a-SiO2 with an OH site density of 4.1 sites/nm², tris(methylcyclopentadienyl)yttrium adsorbed, lateral cell area: 1.45 nm² by r²SCAN+rVV10 (remark: one patch of a glass that a learned potential made; the slab has a lower form) => shortest distance from the molecule's Y to the surface's O 2.70 Å, elongation of the molecule's most stretched Y-C bond on adsorption 6 %, net Bader charge of the adsorbed molecule 0.05 e